{"compound": "clean (001) face of HfO2 in the monoclinic phase", "system": "Cl atom (bonded to Si, and to Hf of the surface) of intact adsorbed SiMe3Cl, adsorbed at an areal density of 0.95/nm²", "method": "r2SCAN ΔSCF on r2SCAN+rVV10 geometries", "remark": "not checked against measurements; the surface is metastable, as it has a lower form; at best metastable, as a reacted form is lower; a bond of the surface opens", "core-level Cl 2p3/2 binding-energy shift (relative to Cl bonded to Si in gaseous SiMe3Cl) [eV]": 1.01, "initial-state part of the Cl 2p3/2 shift (relative to Cl bonded to Si in gaseous SiMe3Cl) [eV]": 2.47, "final-state (screening) part of the Cl 2p3/2 shift (relative to Cl bonded to Si in gaseous SiMe3Cl) [eV]": -1.46}